Simulation summary

According to r²SCAN, trigonal TaNbC (P3m1) (remark: doubtful) has an average Fermi velocity of 3.758 10⁵ m/s.
At the PBEsol level, Pt2Al3 (P-3m1) (-1.5% biaxial strain in the (0001) plane) shows a phonon-limited in-plane resistivity ρ_ab at 300 K of 5.116 μΩ cm, an e-ph resistivity at 300 K (I ∥ c) of 8.958 μΩ cm, a λ_e-ph of 0.165 and a 300 K electron mean free path of 30.77 nm.
According to GW (G0W0 from PBE), hexagonal NaNbS2 (P6_3/mmc) has a computed E_g^dir of 1.853 eV.
At the PBEsol level, tetragonal InAl2P2Sb (I-4m2) shows a unit-cell parameter a of 4.122 Å, a lattice constant c of 17.52 Å, a theoretical density of 3.934 g/cm^3 and a mean nearest-neighbour distance of 2.472 Å.
In the lab, unstrained AuIn2 (Fm-3m) shows a resistivity of 6.3 μΩ cm (273 K). According to PBEsol, fluorite-type AuIn2 (+1% uniaxial strain along [001]) has an electrical resistivity at 300 K of 8 μΩ cm.
At the PBEsol level, A15 Ti3Hg (Pm-3n) (remark: without LO-TO splitting) shows a highest optical phonon frequency at Γ of 327 1/cm.
At the LDA level, trigonal CsRb2I3 (P-3m1) shows a formation enthalpy of -1.8 eV per atom.
According to PET-OMat-S (machine-learned potential), tetragonal Cd2HgSSe2 (I-4m2) (remark: without LO-TO splitting) has a highest optical phonon frequency at Γ of 235 1/cm.
According to PBEsol, tetragonal MgHgS2 (P-4m2) (on the lattice of CdHgS2) has a min. optical phonon freq. at Γ (imag. as negative) of 56.51 1/cm.
As measured, unstrained ZnO (wurtzite, P63mc) has a band gap of 3.2 eV. At the HSE06@PBE level, zinc oxide (ZnO) (+1% biaxial strain in the (0001) plane, other dimensions held) shows a computed E_g^dir of 2.544 eV.
At the PBEsol level, rock-salt SrS (Fm-3m) (+4.5% shear strain between [001] and [110]) shows a mean nearest-neighbour distance of 2.985 Å, a minimum first-shell coordination distance d_min of Sr of 2.985 Å and a distance from strontium to the furthest atom in its first coordination sphere of 2.985 Å.
In the lab, unstrained Ta (Im-3m) shows a resistivity of 13.5 μΩ cm (bulk). At the PBEsol level, alpha-tantalum (+2% biaxial strain in the (001) plane) shows an electrical resistivity at 300 K of 14 μΩ cm.
According to PET-OMAD-S (machine-learned potential), tetragonal TaMo2 (I4/mmm) has a volume of 16 Å^3/atom.
According to PBE, hcp Re (P63/mmc) (at 8 GPa) has a min. optical phonon freq. at Γ (imag. as negative) of 104.4 1/cm.
At the EAM (force field) level, tetragonal CoAl3 (P4/mmm) (remark: without LO-TO splitting) shows a highest optical phonon frequency at Γ of 301 1/cm.
At the PBEsol level, TiNiSi (F-43m) shows an incompressibility of 171 GPa.